First-principles data

r²SCAN+rVV10 run on CaTh2N3F in No. 63 finished: ρ_calc = 7.86 g cm⁻³, energy relative to competing phases = 214 meV/atom, energy of cohesion = 6.45 eV per atom
r2SCAN meta-GGA run on ScAl7O12 in No. 161 finished: ρ_calc = 3.98 g cm⁻³, energy relative to competing phases = 47 meV/atom, energy of cohesion = 6.49 eV per atom
r2SCAN meta-GGA run on Sc2HfWOs4 in No. 166 finished: ρ_calc = 15.61 g cm⁻³, energy relative to competing phases = -4 meV/atom, energy of cohesion = 7.35 eV per atom, electronic density of states at the Fermi level N(E_F) = 0.12 per eV per atom
r2SCAN meta-GGA run on Sc7GaN7 in No. 63 finished: ρ_calc = 4.45 g cm⁻³, energy relative to competing phases = 57 meV/atom, energy of cohesion = 6.28 eV per atom, electronic density of states at the Fermi level N(E_F) = 0.08 per eV per atom